First-principles data

Compound  Space group  Method  Re εr at 633 nm wavelength  Imaginary part of the dielectric function at 633 nm
AgZr3O  Cmcm  r²SCAN  0.60  26
Ir2LaB2C  I4/mmm  r²SCAN  4.1  14